Computed values

Ba8CuAu2 (space group C2/m)
functional: r2SCAN
enthalpy of formation: -0.29 eV per atom

Pd2Au3Ga2 (space group C2/m)
functional: r2SCAN
enthalpy of formation: -0.29 eV per atom

Rb4PdSbCl12 (space group P4/mmm)
functional: r2SCAN+rVV10
enthalpy of formation: -1.57 eV per atom

Ca2RhIrSi2 (space group Ibam)
functional: r2SCAN
enthalpy of formation: -0.89 eV per atom

Y4Rh3 (space group R-3m)
functional: r2SCAN
enthalpy of formation: -0.78 eV per atom

CaAgO2 (space group Pmma)
functional: r2SCAN
enthalpy of formation: -1.73 eV per atom

Ba2PdInO6 (space group Fm-3m)
functional: r2SCAN
enthalpy of formation: -1.83 eV per atom

La2Pd12As7 (space group P-3)
functional: r2SCAN
enthalpy of formation: -0.69 eV per atom

NpNi2Ge2 (space group I4/mmm)
functional: r2SCAN
enthalpy of formation: -0.58 eV per atom

AgGaAl14 (space group Amm2)
functional: r2SCAN
enthalpy of formation: 0.04 eV per atom

PbCr5Se8 (space group C2/m)
functional: r2SCAN
enthalpy of formation: -0.80 eV per atom

Zn3ScAlO6 (space group R3m)
functional: r2SCAN
enthalpy of formation: -2.50 eV per atom

PbInTiI6 (space group P1)
functional: r2SCAN+U+rVV10
enthalpy of formation: -0.72 eV per atom

NaSr2ReN4 (space group P21/m)
functional: r2SCAN
enthalpy of formation: -0.93 eV per atom

BiMnO(PO4) (space group P-1)
functional: r2SCAN+U
enthalpy of formation: -2.18 eV per atom

FeRu2Ir9 (space group P4/mmm)
functional: r2SCAN
enthalpy of formation: -0.07 eV per atom

LaRh2Ga3 (space group Cmcm)
functional: r2SCAN
enthalpy of formation: -0.83 eV per atom

Ti2Nb3Sn2 (space group C2/m)
functional: r2SCAN
enthalpy of formation: -0.24 eV per atom

SmZn5 (space group P6/mmm)
functional: r2SCAN
enthalpy of formation: -0.36 eV per atom

Ra2PbTeO6 (space group Fm-3m)
functional: r2SCAN
enthalpy of formation: -2.05 eV per atom

C12H6HgI2N2O2 (space group Cc)
functional: r2SCAN+rVV10
enthalpy of formation: -0.10 eV per atom

HfTiNbRh (space group P4mm)
functional: r2SCAN
enthalpy of formation: -0.44 eV per atom

ScCr2VO6 (space group R3)
functional: r2SCAN+U
enthalpy of formation: -2.77 eV per atom

Rb4MgCdPb2 (space group C2/m)
functional: r2SCAN
enthalpy of formation: -0.25 eV per atom

Pu(OH)2Cl (space group P21/m)
functional: r2SCAN
enthalpy of formation: -2.14 eV per atom

huntite-type YSc3(BO3)4
functional: r2SCAN
enthalpy of formation: -3.28 eV per atom

Sr2Pt3AuIn4 (space group P-4m2)
functional: r2SCAN
enthalpy of formation: -0.75 eV per atom

NbCr2P (space group Cmcm)
functional: r2SCAN
enthalpy of formation: -0.41 eV per atom

Sc3Pt2Ga4 (space group C2/m)
functional: r2SCAN
enthalpy of formation: -0.99 eV per atom

Y4BiAs2 (space group Cmcm)
functional: r2SCAN+rVV10
enthalpy of formation: -1.36 eV per atom

Ti6CoSn2 (space group P-62m)
functional: r2SCAN
enthalpy of formation: -0.34 eV per atom

CeTl2Sn (space group P4/mmm)
functional: r2SCAN
enthalpy of formation: -0.44 eV per atom